First-principles data

Q: What does revPBE+D3(BJ) give for Al<sub>5</sub>P<sub>2</sub>As<sub>3</sub>(010) surface [Cm] (5.9 Å film) (remark: doubtful: it includes the strain energy of another functional's geometry)?
A: The surface energy is 1.2 J/m2.

Q: What does DFT-PBE give for CoFe(010) surface [Cmmm] (16.2 Å film)?
A: The surface energy is 2.3 J/m2.

Task: estimate the DFT (LDA) result for Y<sub>2</sub>Sc<sub>2</sub>InN<sub>5</sub>(100) surface [C2/m] (9.4 Å film).
Answer: surface energy 3.1 J/m2

Task: estimate the DFT-PBEsol result for tetragonal ZrO<sub>2</sub>(100) surface (10.8 Å film) (remark: doubtful: the cells may differ in a second way, such as a distortion that only some of them made, so their differences needn't come from the stated change).
Answer: surface energy 1.2 J/m2
As measured, ZrO2 (tetragonal, P42/nmc) has a mean surface energy of 0.9 J/m² (nanostructure, surface enthalpy, nanocrystalline samples, area from XRD crystallite size, oxide melt solution calorimetry).

Task: estimate the PET-OMat-S (machine-learned potential) result for the (100) surface of BaNiS2 [P4/nmm] (4.3 Å film).
Answer: surface energy 0.5 J/m2

Task: estimate the DFT (LDA) result for PtRu<sub>2</sub>GaAl<sub>2</sub>(100) surface [Cmmm] (4.2 Å film) (remark: doubtful: it includes the strain energy of another functional's geometry).
Answer: surface energy 2.6 J/m2

Q: What does DFT-PBE give for the (100) surface of LaPt2Si2 [P4/nmm] (8.6 Å film)?
A: The surface energy is 1.1 J/m2.

Q: What does DFT (LDA) give for TaTiSi<sub>2</sub>(100) surface [Cmmm] (10.5 Å film)?
A: The surface energy is 2.3 J/m2.

Task: estimate the MACE-MPA-0 (machine-learned potential) result for the (100) surface of TiPtSi2 [Pmn21] (8.1 Å film).
Answer: surface energy 1.2 J/m2

Q: What does DFT-PBEsol give for PbZnS<sub>2</sub>(010) surface [Cm] (7.5 Å film) (remark: doubtful: the cells may differ in a second way, such as a distortion that only some of them made, so their differences needn't come from the stated change)?
A: The surface energy is 0.0 J/m2.

Q: What does DFT (LDA) give for Zn<sub>3</sub>SSe<sub>2</sub>(11-20) surface [P3m1] (8.0 Å film) (remark: doubtful: it includes the strain energy of another functional's geometry)?
A: The surface energy is 0.6 J/m2.

Q: What does DFT (r2SCAN) give for the (100) surface of Si2CGe [Pmn21] (6.7 Å film) (remark: doubtful: it includes the strain energy of another functional's geometry)?
A: The surface energy is 0.8 J/m2.

Task: estimate the optB88-vdW result for RhNiAl<sub>2</sub>(110) surface [P4/mmm] (10.4 Å film) (remark: doubtful: it includes the strain energy of another functional's geometry).
Answer: surface energy 1.7 J/m2

Task: estimate the DFT-PBEsol result for W<sub>3</sub>Mo<sub>2</sub>(001) surface [C2/m] (14.9 Å film).
Answer: surface energy 3.7 J/m2

Task: estimate the DFT-PBEsol result for Sn<sub>2</sub>SeTe(11-20) surface [R-3m] (6.5 Å film).
Answer: surface energy 0.5 J/m2

Task: estimate the DFT-PBE result for RuB2-type OsB<sub>2</sub>(100) surface (7.2 Å film) (remark: doubtful: it includes the strain energy of another functional's geometry).
Answer: surface energy 2.7 J/m2